Computed values

Zr incorporated on the Gd sublattice in GdH2O2Cl in P2_1/m (1/4 substitution) was studied in PBEsol (remark: doubtful), where its total magnetization of the cell equals 21.08 Bohr magnetons and its maximum site-projected spin moment equals 6.763 Bohr magnetons.

Within r2SCAN+D4, a neutral P vacancy defect (site 4 of 6) in InGaAl4P6 in P3m1 (calculated in a cell of 48 atoms) (remark: doubtful: the moment doesn't fit the electron count, so bands are partly filled on this k-mesh) is found to have a total magnetization of the cell of 0.778 Bohr magnetons and a maximum site-projected spin moment of 0.073 Bohr magnetons.

Ga incorporated on the Hg sublattice in Rb2HgO2 in I4/mmm (1/9 substitution) was studied in PBEsol+D3(BJ), where its total magnetization of the cell equals 1 Bohr magnetons and its maximum site-projected spin moment equals 0.272 Bohr magnetons.

A neutral interstitial H atom in HgMnF6 in R-3 (calculated in a cell of 32 atoms) was studied in r²SCAN, where its total magnetization of the cell equals 13 Bohr magnetons and its maximum site-projected spin moment equals 3.398 Bohr magnetons.

A neutral O vacancy defect (site 4 of 4) in Dion–Jacobson layered perovskite CsBa2Nb3O10 (calculated in a cell of 32 atoms) was studied in r²SCAN (remark: doubtful: the moment doesn't fit the electron count, so bands are partly filled on this k-mesh), where its total magnetization of the cell equals 1.178 Bohr magnetons and its maximum site-projected spin moment equals 0.339 Bohr magnetons.

Se incorporated on the Cl sublattice in Na3InCl6 in R-3 (1/18 substitution) was studied in AM05, where its total magnetization of the cell equals 1 Bohr magnetons and its maximum site-projected spin moment equals 0.514 Bohr magnetons.

A neutral In vacancy defect (site 1 of 3) in YSc3In3N7 in Cm (calculated in a cell of 42 atoms) was studied in r²SCAN (remark: doubtful: the moment doesn't fit the electron count, so bands are partly filled on this k-mesh), where its total magnetization of the cell equals 2.852 Bohr magnetons and its maximum site-projected spin moment equals 0.432 Bohr magnetons.

A neutral Zn-on-Cr antisite in ScZnCrO4 in Imma (calculated in a cell of 28 atoms) was studied in r2SCAN+rVV10 (remark: doubtful: the moment doesn't fit the electron count, so bands are partly filled on this k-mesh), where its total magnetization of the cell equals 2.398 Bohr magnetons and its maximum site-projected spin moment equals 2.519 Bohr magnetons.

Within r²SCAN, Ru incorporated on the Ta sublattice (6-fold site) in LiSrHTa2O7 in Ama2 (doped with 25% ruthenium) (remark: doubtful: the moment doesn't fit the electron count, so bands are partly filled on this k-mesh) is found to have a total magnetization of the cell of 2.875 Bohr magnetons and a maximum site-projected spin moment of 1.628 Bohr magnetons.

Within WC, a neutral Li-on-Cd antisite in RbLiCdS2 in I-4m2 (calculated in a cell of 25 atoms) (remark: doubtful) is found to have a total magnetization of the cell of 0.000 Bohr magnetons and a maximum site-projected spin moment of 0.000 Bohr magnetons.

Al incorporated on the Pb sublattice (site 2 of 3) in Pb3TiO5 in P2_1 (1/12 substitution) was studied in PBEsol, where its total magnetization of the cell equals 1 Bohr magnetons.

Cr incorporated on the Si sublattice in chalcopyrite magnesium silicon arsenide (1/16 substitution) was studied in r2SCAN+rVV10, where its total magnetization of the cell equals 2 Bohr magnetons and its maximum site-projected spin moment equals 2.496 Bohr magnetons.

Within r²SCAN, O incorporated on the F sublattice (next to 2 Li and 2 Mn) in Li2MnF5 in P-1 (1/20 substitution) is found to have a total magnetization of the cell of 1 Bohr magnetons and a maximum site-projected spin moment of 3.425 Bohr magnetons.

Within PBEsol, Pt substituting for Ga in zinc-blende GaN in F-43m (1 in 27) is found to have a total magnetization of the cell of 3 Bohr magnetons and a maximum site-projected spin moment of 1.039 Bohr magnetons.

Cd incorporated on the Ga sublattice (site 3 of 3) in ordered In0.25Ga0.75Se in P6_3mc (1/18 substitution) was studied in r2SCAN+D3(BJ) (remark: doubtful), where its total magnetization of the cell equals 0.125 Bohr magnetons and its maximum site-projected spin moment equals 0.019 Bohr magnetons.

Within r²SCAN, Sb substituting for S (site 3 of 3) in Ag2SiS3 in P21/c (1 in 12) is found to have a total magnetization of the cell of 1 Bohr magnetons and a maximum site-projected spin moment of 0.194 Bohr magnetons.